First-principles data

Compound & Space group & Functional & Remark & Result \\
\hline
Er$_{2}$NiSn$_{6}$ & Cmmm & r²SCAN & 4f moments left out & net moment 0.0 μB/atom \\
O$_{2}$SSc$_{2}$ & P6$_{3}$/mmc & GW (G₀W₀@r²SCAN) & - & calculated band gap 3.9 eV \\
IrLaSn & P-62m & r²SCAN & - & density 10.80 g/cm³; energy above competing phases -57 meV/atom; cohesive energy 5.63 eV/atom; states at Fermi level 0.68 per eV per atom \\
ClO$_{2}$SbZn(1 0 0) surface & P4mm & band alignment in G0W0 (on r²SCAN's bands) & - & ionisation energy by G0W0 7.88 eV; electron affinity by G0W0 at the most stable face 4.24 eV \\
AsBeNb$_{4}$ & P4/mcc & r²SCAN & - & net moment 0.0 μB/atom \\
BLaN$_{2}$ & R-3c & r²SCAN & - & energy of formation -1.5 eV/atom \\
F$_{3}$LiMg & R3c & TASK & - & calculated excess of the least direct gap over the band gap in TASK 0.00 eV \\
Cl$_{2}$Hf & R-3m & HSE06+D3 & - & calculated band gap 1.4 eV \\
Co$_{2}$ILu$_{2}$ & P-6m2 & r²SCAN & - & volume 22 Å³/atom \\
AlSnZr(0 0 1) surface & P4/nmm & r²SCAN & - & surface energy 0.5 J/m2 \\
Ac$_{2}$HgNi$_{2}$ & Cmmm & r²SCAN+rVV10 & - & density 10.42 g/cm³; energy above competing phases -12 meV/atom; cohesive energy 4.01 eV/atom; states at Fermi level 0.74 per eV per atom \\
CsCuNiSe$_{2}$ & I-4m2 & GGA-PBE & - & largest atomic moment 0.69 μB; magnetisation 0.00 T; size of the spin polarisation at Fermi level 0.0 %; lead of parallel spins over the best other order -10 meV per magnetic atom \\
Li2TiTeO6 & P-31c & r²SCAN & - & density 4.31 g/cm³; energy above competing phases 45 meV/atom; cohesive energy 4.86 eV/atom \\
Bi$_{4}$Na$_{3}$Te$_{8}$(0001) surface & P-3m1 & r²SCAN & - & surface energy 0.1 J/m2 \\
SiC: 4H-SiC with 3 Si added and 2 C removed, structure 2a9c57 & - & PBEsol & - & energy from the start -2.44 eV \\
KSbO3 & R-3 & vdW-DF3-opt2 & - & density 4.47 g/cm³; energy above competing phases -84 meV/atom \\